r2SCAN with half a core hole gives an O atom (neighbours Ga at 1.81 Å (which has 4 O), Ga at 1.86 Å (4 O), Ga at 1.93 Å (5 O)) in amorphous InGaO_x (In/Ga = 1/5) (defect-free, quenched sample 5, 1 eV broadening, energy scale calibrated to ZnO's measured peak) (remark: not checked against measurements; a learned potential made the glass) an O K-edge XANES peak height (absolute cross section, peak 1 of 3) of 1.04 Mb, a peak absorption cross section at the oxygen K edge (2nd peak out of 3) of 1.06 Mb and a σ$_{peak}$ (O K-edge XAS, peak 3 of 3) of 0.59 Mb.

LAK with a full core hole on r2SCAN geometries predicts that an O atom (of a hydroxyl; neighbours In at 2.23 Å (which has 5 O), In at 2.25 Å (5 O), In at 2.29 Å (6 O); H at 0.993 Å; 0.99 Å from the defect) at interstitial H (charge +1; as a hydroxyl; nearest metals Zn at 2.3 Å, In at 2.6 Å, In at 2.7 Å, In at 2.8 Å and In at 3.0 Å) in amorphous InZnO_x (In/Zn = 2/1) (1 eV broadening, energy scale calibrated to ZnO's measured peak) (remark: not checked against measurements; a learned potential made the glass) has an O K-edge XANES peak height (absolute cross section, peak 1 of 2) of 0.85 Mb and a peak absorption cross section at the oxygen K edge (2nd peak out of 2) of 1.30 Mb.

LAK with a full core hole on r2SCAN geometries gives an O atom (neighbours Ga at 1.82 Å (which has 4 O), Ga at 1.84 Å (5 O), In at 2.14 Å (6 O)) in amorphous InGaO_x (In/Ga = 3/1) (defect-free, quenched sample 7, 1 eV broadening, energy scale calibrated to ZnO's measured peak) (remark: not checked against measurements; a learned potential made the glass) an O K-edge XANES peak height (absolute cross section, peak 1 of 2) of 1.29 Mb and a peak absorption cross section at the oxygen K edge (2nd peak out of 2) of 0.64 Mb.

r2SCAN with a full core hole gives an O atom (neighbours Ga at 1.79 Å (which has 4 O), Ga at 1.82 Å (5 O)) in Ga$_2$O$_3$ in the amorphous state (defect-free, quenched sample 6, 1 eV broadening, energy scale calibrated to ZnO's measured peak) (remark: not checked against measurements; a learned potential made the glass) an O K-edge XANES peak height (absolute cross section, peak 1 of 2) of 1.02 Mb and a peak absorption cross section at the oxygen K edge (2nd peak out of 2) of 0.73 Mb.